DFT results

At the AM05 level, Pd3InSn2 (P-6m2) (at 4 GPa) shows a density of states within about 0.2 eV of the Fermi level of 0.477 states/eV per atom.
At the TASK level, CoRu7 (Fm-3m) shows a density of states within about 0.2 eV of the Fermi level of 0.952 states/eV per atom.
At the DFT (r2SCAN) level, GaAu₂RuSc₄ (R3̄m, no. 166) shows a density of states within about 0.2 eV of the Fermi level of 0.574 states/eV per atom, a shear modulus (Hill average) of 39.31 GPa, a Young's modulus (Hill average) of 105.9 GPa, an elastic constant C11 of 174.3 GPa, an elastic constant C12 of 93.70 GPa and an elastic constant C13 of 75.88 GPa.
At the HSE06+D3(BJ) level, ZrTaSnS6 (Cm) (+1% biaxial strain in the (001) plane, other dimensions held) shows a density of states within about 0.2 eV of the Fermi level of 0.171 states/eV per atom.